DFT results

We ran PET-MAD-S 1.6 (machine-learned potential) on a (110) slab of tungsten molybdenum silicide (WMoSi₄) (space group Cmme) (7.8 Å thin film) and found that its surface energy is 2.52 J/m2.
When the (0001) surface of InGaO3 (space group R-3) (4.7 Å film) is calculated with LDA, the electron affinity is 4.25 eV.
When a (112̄0) slab of Nb₂CoCuSn₂ intermetallic (space group P3m1) (8.7 Å thin film) is calculated with r2SCAN, the density of states within about 0.2 eV of the Fermi level is 0.724 states/eV per atom.
When Sc2AlIn3N6 (space group P1) is calculated with PBE (remark: doubtful), the hole mass (harmonic mean over directions) is 1.870 m_e.
We ran PBEsol on O₄SiSn (space group C2) and found that its energy of formation is -2.07 eV/atom.
When the (11-20) surface of Cd5S3Se2 (space group R3m) (4.3 Å film) is calculated with PBE, the mean distance to the nearest neighbour is 2.521 Å, the distance between the film's outermost nuclei is 2.777 Å and the shortest distance between two atoms is 2.481 Å.
When a neutral Pb vacancy (V_Pb) in altaite (PbTe) (calculated in a cell of 32 atoms) is calculated with MS2 (remark: doubtful: the moment doesn't fit the electron count, so bands are partly filled on this k-mesh), the computed widest gap near the Fermi level is 0.641 eV and the computed gap between filled and empty levels is 0.000 eV. In experiments on undoped PbTe (rock salt, Fm-3m), the band gap is 0.31 eV (300 K).
When PbBi (space group P4/mmm) is calculated with r2SCAN, the density of states within about 0.2 eV of the Fermi level is 0.488 states/eV per atom and the mean Fermi velocity is 11.67 10⁵ m/s.
When a (010) slab of alpha-O₅V₂ (space group Pmmn) (11.7 Å thin film) is calculated with PBEsol, the ionization energy is 6.66 eV.
When the (100) surface of Hf4TiC5 (space group C2/m) (4.6 Å film) is calculated with PBEsol, the surface energy is 4.45 J/m2.
When a La substitutional on Ba (La_Ba) in rhombohedral BaO₃Ti (space group R3m) (25% La substitution) is calculated with HSE06 (remark: doubtful), the net spin moment of the cell is 0.000 μB and the largest spin moment on one atom is 0.000 μB.
When Cd₂Cl₃Hg₂I₅ (space group Pmm2) is calculated with LDA, the computed widest gap near the Fermi level is 1.226 eV and the computed gap between filled and empty levels is 1.226 eV.
We ran PBE on an isolated sheet of Pb₂SSe (remark: doubtful) and found that its electron affinity is 4.64 eV.
When a neutral single vacancy (V_Si) in Si (calculated in a cell of 32 atoms) is calculated with HSE06 (remark: doubtful), the net spin moment of the cell is 0.500 μB and the largest spin moment on one atom is 0.042 μB.
When BO₂PS₂ (space group C2) is calculated with RPBE (remark: doubtful: it includes the strain energy of another functional's geometry), the energy of formation is -1.01 eV/atom.
When indium gallium selenide (In₃GaSe₄) (space group P2₁/m) is calculated with PET-OMat-S+D3(BJ) (machine-learned potential), the volume is 28.2 Å³/atom.
We ran r2SCAN on tungsten chromium rhenium oxide (W₂CrReO₁₂) (space group I4/mmm) (remark: doubtful: it includes the strain energy of another functional's geometry) and found that its energy of mixing from WReO6 and WCrO6 in the P4/mmm structure is -27.93 meV/atom.
When an isolated sheet of BrClFeI₂Mg is calculated with PBE, the largest spin moment on one atom is 3.425 μB.
We ran r2SCAN on calcium titanium tin oxide (Ca₂TiSnO₆) (space group P4/mmm) and found that its computed band gap is 3.40 eV.
When a Ga substitutional on Ti (Ga_Ti) in hafnium titanium oxide (HfTiO₄) (space group I4̄m2) (1-in-5 doping, with -1.6% equibiaxial strain parallel to (001)) is calculated with PBEsol, the lattice constant a is 3.823 Å, the lattice constant c is 10.24 Å, the mean distance from the doped site to its 6 nearest neighbours is 1.978 Å and the change in volume per atom is 0.080 %.
When AsGa₇P₃Sb₃ (space group R3) is calculated with PBEsol, the volume is 24.2 Å³/atom.
We ran PBEsol on InGa2AlSb4 (space group Cm) (remark: doubtful: it includes the strain energy of another functional's geometry) and found that its energy of formation is -0.10 eV/atom.
When GeHfO₄ (space group Cmmm) is calculated with r2SCAN, the computed smallest direct gap is 1.972 eV.
When a (112̄0) slab of indium aluminum phosphide (In₂AlP₃) (space group P3m1) (4.1 Å thin film) is calculated with HSE06, the computed smallest direct gap is 2.862 eV.